Calculated properties

gaseous RuCl(CO)4⁻, singlet, anion of: tetracarbonylchlororuthenium by ωB97X-D3(BJ) => largest C-Ru-Cl angle 180 degrees